Crystal; Case; Functional; Remark; Result
surface decomposition of SiICH3* to SiCH3* + I* on the Si termination of Mo3Si(110); -; r²SCAN+rVV10//rev-vdW-DF2; the same calculation in rev-vdW-DF2 missed its lab check; activation energy (E_a) relative to the adsorbed reactant state 0.09 eV
CH2NH* → CH2N* + H* on Rh(111); -; optB88-vdW//rev-vdW-DF2; the same calculation in rev-vdW-DF2 missed its lab check; "activation energy (E_a) relative to the adsorbed reactant state 1.07 eV; TS energy vs. gas-phase reactant -0.57 eV"
surface decomposition of CH3NH* to CH3N* + H* on the Si termination of NbSi2(10-12); -; r²SCAN+rVV10//rev-vdW-DF2; the same calculation in rev-vdW-DF2 missed its lab check; activation energy (E_a) relative to the adsorbed reactant state 1.38 eV
reaction Zn(hfac)* → Zn* + hfac* on Ir(111); hfac: hexafluoroacetylacetonate; rev-vdW-DF2; this method missed its lab check; activation energy (E_a) relative to the adsorbed reactant state 0.47 eV
SiBrCl2* → SiBrCl* + Cl* on the Si-terminated (10-11) surface of hexagonal MoSi2; -; rev-vdW-DF2; "this method missed its lab check; the surface itself rearranges"; activation energy (E_a) relative to the adsorbed reactant state 0.30 eV
reaction P2* → 2 P* on Si-terminated MnP-type RhSi(011) (axes b < a < c); -; rev-vdW-DF2; this method missed its lab check; activation energy (E_a) relative to the adsorbed reactant state 0.37 eV
the reaction CH3CH* → CH3C* + H* on Ni/Si-terminated NiSi(111); -; rev-vdW-DF2; this method missed its lab check; activation energy (E_a) relative to the adsorbed reactant state 1.15 eV
the reaction Al(Me-amd)(C2H5)* → Al(Me-amd)* + C2H5* on Al/Rh-terminated RhAl(110); Me-amd: N,N'-dimethylacetamidinate; r²SCAN+rVV10//rev-vdW-DF2; the same calculation in rev-vdW-DF2 missed its lab check; activation energy (E_a) relative to the adsorbed reactant state 0.58 eV
N2* → 2 N* on Al/Ni-terminated NiAl(110); -; optB88-vdW//rev-vdW-DF2; the same calculation in rev-vdW-DF2 missed its lab check; "activation energy (E_a) relative to the adsorbed reactant state 1.87 eV; TS energy vs. gas-phase reactant 1.72 eV"
surface decomposition of CNH* to CN* + H* on the Si termination of Mo5Si3(110); -; optB88-vdW//rev-vdW-DF2; the same calculation in rev-vdW-DF2 missed its lab check; activation energy (E_a) relative to the adsorbed reactant state 0.76 eV
MoOBr3* → MoOBr2* + Br* on Mo(111); -; rev-vdW-DF2; this method missed its lab check; activation energy (E_a) relative to the adsorbed reactant state 0.03 eV
the reaction Al(CH3)2* → Al(CH3)* + CH3* on Ru(10-11); -; rev-vdW-DF2; this method missed its lab check; activation energy (E_a) relative to the adsorbed reactant state 0.02 eV